Simulation summary

When As_O in tetragonal PbTiO3 in P4mm (on the 1b site with 1 Ti neighbours at a mean 1.76 Å, in the growth that favours it most, with chemical potentials relative to the elements of -0.01 eV for As and -2.51 eV for O) is calculated with r2SCAN with HSE06 band edges (remark: not checked against measurements), the formation energy for E_F in the middle of the band gap is 3.90 eV.
When Ru_i in cubic C in Fd-3m (with the pure elements as reservoirs) is calculated with HSE06 hybrid DFT (remark: a lower state may be missing; not converged with the cell's size; a hybrid suits this metal reservoir poorly; not checked against measurements), the formation energy for E_F in the middle of the band gap is 19.39 eV, the defect charge state q (E_F at midgap) is 0.00 e, the defect formation energy at the valence band maximum (q = +1) is 17.06 eV, the defect formation energy at the valence band maximum (q = 0) is 19.39 eV and the defect formation energy at the valence band maximum (q = -1) is 23.01 eV.
When La_Sn in alpha-SnO (with the pure elements as reservoirs) is calculated with HSE06 hybrid DFT (remark: an unsure finite-size correction; a hybrid suits this metal reservoir poorly; not checked against measurements), the formation energy for E_F in the middle of the band gap is -3.89 eV, the defect charge state q (E_F at midgap) is 1 e and the defect formation energy at the valence band maximum (q = +1) is -4.06 eV.
When Pt_i in zinc-blende GaAs (with the pure elements as reservoirs) is calculated with rev-vdW-DF2 with HSE06 band edges (remark: a lower state may be missing; not checked against measurements), the formation energy for E_F in the middle of the band gap is 1.96 eV and the defect charge state q (E_F at midgap) is 0.00 e.
When Sb on Zr's site in HfZrO4 in P21 (an ordered alloy, with the pure elements as reservoirs) is calculated with r2SCAN with HSE06 band edges (remark: not checked against measurements), the formation energy for E_F in the middle of the band gap is 7.46 eV and the defect charge state q (E_F at midgap) is 1 e.
When Cl_i in monoclinic ZrO2 (with the pure elements as reservoirs) is calculated with rev-vdW-DF2 with HSE06 band edges (remark: a lower state may be missing; not checked against measurements), the formation energy for E_F in the middle of the band gap is 3.04 eV and the defect charge state q (E_F at midgap) is -1 e.
When Cl_i in 4H-SiC in P63mc (with the pure elements as reservoirs) is calculated with HSE06 hybrid DFT (remark: a lower state may be missing; not checked against measurements), the formation energy for E_F in the middle of the band gap is 8.21 eV, the defect charge state q (E_F at midgap) is 1 e, the defect formation energy at the valence band maximum (q = +1) is 6.64 eV, the defect formation energy at the valence band maximum (q = 0) is 9.45 eV and the defect formation energy at the valence band maximum (q = -1) is 12.36 eV.
We ran r2SCAN with HSE06 band edges on Y_Ba in tetragonal BaTiO3 in P4mm (with the pure elements as reservoirs) (remark: the perfect host is probably unstable at 0 K; not checked against measurements) and found that its formation energy for E_F in the middle of the band gap is -1.98 eV and its defect charge state q (E_F at midgap) is 1 e.
When Bi_W in 2H-WS2 in P63/mmc (with the pure elements as reservoirs) is calculated with r2SCAN+rVV10 with HSE06 band edges (remark: not converged with the cell's size; a lower state may be missing; not checked against measurements), the formation energy for E_F in the middle of the band gap is 6.00 eV and the defect charge state q (E_F at midgap) is -1 e.
When B on Ce's site in ceria (CeO2) in Fm-3m (with the pure elements as reservoirs) is calculated with rev-vdW-DF2 with HSE06 band edges (remark: not checked against measurements), the formation energy for E_F in the middle of the band gap is 7.26 eV and the defect charge state q (E_F at midgap) is -1 e.
We ran r2SCAN with HSE06 band edges on interstitial H in rutile MgF2 in P42/mnm (with the pure elements as reservoirs) (remark: not checked against measurements) and found that its formation energy for E_F in the middle of the band gap is 1.11 eV and its defect charge state q (E_F at midgap) is 1 e.
We ran rev-vdW-DF2 with HSE06 band edges on Ta_Ge in cristobalite-like GeSe2 in I-42d (with the pure elements as reservoirs) (remark: not checked against measurements) and found that its formation energy for E_F in the middle of the band gap is -0.18 eV and its defect charge state q (E_F at midgap) is 1 e.
We ran HSE06 hybrid DFT on Li_Hf in monoclinic HfO2 (with the pure elements as reservoirs) (remark: a hybrid suits this metal reservoir poorly; not checked against measurements) and found that its formation energy for E_F in the middle of the band gap is 7.13 eV, its defect charge state q (E_F at midgap) is -3 e, its defect formation energy at the valence band maximum (q = +1) is 9.30 eV, its defect formation energy at the valence band maximum (q = 0) is 10.79 eV, its defect formation energy at the valence band maximum (q = -1) is 12.32 eV and its defect formation energy at the valence band maximum (q = -3) is 15.65 eV.
When Si_Se in hexagonal CdSe (with the pure elements as reservoirs) is calculated with r2SCAN+rVV10 with HSE06 band edges (remark: not checked against measurements), the formation energy for E_F in the middle of the band gap is 4.22 eV and the defect charge state q (E_F at midgap) is 0.00 e.
We ran r2SCAN with HSE06 band edges on interstitial P in B-Nb2O5 in C2/c (with the pure elements as reservoirs) (remark: a lower state may be missing; an unsure finite-size correction; not checked against measurements) and found that its formation energy for E_F in the middle of the band gap is -4.25 eV and its defect charge state q (E_F at midgap) is 5 e.
When Be on Ti's site in rutile TiO2 in P42/mnm (with the pure elements as reservoirs) is calculated with rev-vdW-DF2 with HSE06 band edges (remark: not checked against measurements), the formation energy for E_F in the middle of the band gap is 4.21 eV and the defect charge state q (E_F at midgap) is -2 e.